{"compound": "TiN (titanium nitride)", "method": "PET-MAD-S 1.6 (machine-learned potential)", "E_form [eV atom⁻¹]": -1.99, "lab value": "formation enthalpy = -81 kcal/mol (NaCl type)"}
{"compound": "triclinic ordered YGaAl0.5In0.5N3", "space_group": "No. 1", "method": "r2SCAN+D3(BJ)-ATM", "E_form [eV atom⁻¹]": -1.08}
{"compound": "orthorhombic C1 Si2", "space_group": "No. 74", "method": "PET-OMat-S (machine-learned potential)", "E_form [eV atom⁻¹]": 0.45}
{"compound": "Hf3SiO8", "space_group": "R-3", "method": "r2SCAN", "remark": "doubtful: it includes the strain energy of another functional's geometry", "E_form [eV atom⁻¹]": -3.45}
{"compound": "hexagonal Ti2 Zr1", "space_group": "No. 191", "method": "PBE", "remark": "doubtful: it includes the strain energy of another functional's geometry", "E_form [eV atom⁻¹]": 0.04}
{"compound": "orthorhombic O4 Sn1 Ti1", "space_group": "No. 47", "method": "PW91", "remark": "doubtful: it includes the strain energy of another functional's geometry", "E_form [eV atom⁻¹]": -2.33}
{"compound": "orthorhombic ordered CsAuI1.5Cl1.5", "space_group": "No. 42", "method": "SCAN", "remark": "doubtful: it includes the strain energy of another functional's geometry", "E_form [eV atom⁻¹]": -1.11}
{"compound": "HfZrSiGeO8", "space_group": "I-4", "method": "PBEsol", "remark": "doubtful: it includes the strain energy of another functional's geometry", "E_form [eV atom⁻¹]": -2.95}